Simulation summary

HSE06 predicts that Mo at the Hf position (Mo<sub>Hf</sub>) in monoclinic HfO<sub>2</sub> (most stable configuration of each charge state) (remark: the supercell may bias an open shell's anisotropy; not checked against measurements) has a slope of the formation energy with tensile biaxial strain in the (001) plane (charge +1, Fermi level at the valence band top) of 126 meV/% and a slope of the formation energy with tensile strain under uniaxial stress along [100] (charge +1, Fermi level at the valence band top) of 67 meV/%.
HSE06 gives Pt at the Si position (Pt<sub>Si</sub>) in alpha-quartz SiO<sub>2</sub> (most stable configuration of each charge state) (remark: the spin is unsure; the supercell may bias an open shell's anisotropy; not checked against measurements) a slope of the formation energy with tensile biaxial strain in the (001) plane (charge +1, Fermi level at the valence band top) of 74 meV/%, a slope of the formation energy with tensile strain under uniaxial stress along [100] (charge +1, Fermi level at the valence band top, minimum over orientations) of -8 meV/% and a slope of the formation energy with tensile strain under uniaxial stress along [100] (charge +1, Fermi level at the valence band top, maximum over orientations) of 59 meV/%.
r²SCAN gives Mn on Ga's site in InGaZnO4 (space group P2/m) (with its cations ordered, in its lowest form at each charge) (remark: the supercell may bias an open shell's anisotropy; not checked against measurements) a slope of the formation energy with tensile biaxial strain in the (001) plane (charge -1, Fermi level at the valence band top) of -109 meV/% and a slope of the formation energy with tensile strain under uniaxial stress along [100] (charge -1, Fermi level at the valence band top) of -11 meV/%.
r²SCAN predicts that interstitial Co in α-Al2O3 (space group R-3c) (in its lowest form at each charge) (remark: the supercell may bias an open shell's anisotropy; not checked against measurements) has a slope of the formation energy with tensile biaxial strain in the (001) plane (charge +1, Fermi level at the valence band top) of -101 meV/% and a slope of the formation energy with tensile strain under uniaxial stress along [100] (charge +1, Fermi level at the valence band top) of -35 meV/%.